Computed values

gaseous V(OH)3⁻, anion of: trihydroxovanadium / ωB97M-V//ωB97X-D3(BJ) / ground-state multiplicity 4